Calculated properties

formula	space group	case	functional	remark	result
polar o-phase (Pca21) HfO$_{2}$ (111) film with 6 layers of metal ions and vacuum on both sides	-	polar axis c, with 1 × (OH⁻ added on the positive face and H⁺ added on the negative face), doped with 1 Al for Hf and 1 interstitial H per 45 Å² cell, dopants in the outermost cation layer at the polarization's positive face	one-shot HSE06 on r2SCAN+rVV10 orbitals and geometries	the same calculation in r2SCAN+rVV10 missed its lab check	segregation energy E$_{seg}$ relative to the slab centre (negative = favourable) -1.502 eV per Al
Ga-doped antipolar orthorhombic Pbca Hf$_{0.25}$Zr$_{0.75}$O$_{2}$ with 12.5% Ga on the cation sites and 3.12% charge-compensating O vacancies on the O sites	-	stress-free, one quasi-random Zr21Hf7Ga4O62 cell	r2SCAN+rVV10	-	mean Ga charge state from Bader partitioning, positive for electron loss 1.99 e; mean Zr charge state from Bader partitioning, positive for electron loss 2.68 e; mean Hf charge state from Bader partitioning, positive for electron loss 2.72 e; mean O charge state from Bader partitioning, positive for electron loss -1.34 e
β-N$_{4}$Si$_{3}$	P6$_{3}$/m	Cd$_{\mathrm{Si}}$, charge 0, spin 1, about Cs symmetry, nucleus: Si with 4 N at 1.72 to 1.73 Å, 1.73 Å from the atom with the most spin	DD-PBE0 on HSE06 geometries	the isotropic part lacks core polarization	²⁹Si isotropic hyperfine coupling constant 14.3 MHz; ²⁹Si anisotropic HFCC A$_{aniso}$ (A∥ = A$_{iso}$ + 2A_aniso) -0.16 MHz
AlSb	-	Se$_{\mathrm{Sb}}$, with the pure elements as reservoirs	HSE06	not checked against measurements	ΔH$_{f}$ (E$_{F}$ = E$_{VBM}$ + E$_{g}$/2) -0.31 eV; preferred defect charge q with the electron chemical potential at mid-gap 1 e; defect formation energy at the valence band maximum (q = +1) -1.19 eV; defect formation energy at the valence band maximum (q = 0) 0.37 eV
surface step SiH$_{3}$CH$_{3}$* → CH$_{3}$* + SiH$_{3}$* on Si-terminated tetragonal MoSi$_{2}$(112) with a preadsorbed Br coverage of 6.5 nm⁻²	-	1.24 nm² cell	RPBE//rev-vdW-DF2	not checked against measurements; the surface itself rearranges; the layer rearranges into a higher form than its reference, and a lower one may exist; the layer has a lower arrangement that the search missed	Δ$_{r}$E for separately adsorbed species 0.76 eV
bare Co(0001)	-	Cl atom (in Cl3Si; bonded to Si, and to Co of the surface; one of 2 alike) of the adsorbed product of the step SiCl4 → SiCl3* + Cl*, coverage 1.19 per nm²	RPBE ΔSCF on r2SCAN+rVV10 geometries	its lab check passed, but had no case like this; the product may have lower forms	Cl 2p3/2 core-level binding energy (CLBE, Fermi-level reference, aligned to one measured peak) 198.94 eV
pre-reaction complex of the gas-phase protolysis InF$_{2}$I + HI → InFI$_{2}$ + HF	-	singlet	ωB97X-D3(BJ)	-	In-F internuclear distance for the bond broken in going from reactants to products 1.96 angstrom; Mayer bond order (MBO) of the In–F bond cleaved during the reaction 0.79; H-I internuclear distance for the bond broken in going from reactants to products 1.61 angstrom; Mayer bond order (MBO) of the H–I bond cleaved during the reaction 0.95; In-I bond distance (bond that forms during the reaction) 2.93 angstrom; MBO of the In–I bond that forms in the reaction 0.37
H-terminated 4H-SiC(0001) (one H per top Si) with 9.2 H per nm² replaced by Cl	-	reaction H(surface) + 1/2 Cl2(g) → Cl(surface) + 1/2 H2(g), 0.98 nm² cell	rev-vdW-DF2//r2SCAN+rVV10	r2SCAN+rVV10 missed its lab check on metals; a rebuilt layer, which a real surface needn't reach; on the hexagonally stacked one of this polytype's two terraces	cumulative average reaction energy up to this coverage, starting from zero -1.52 eV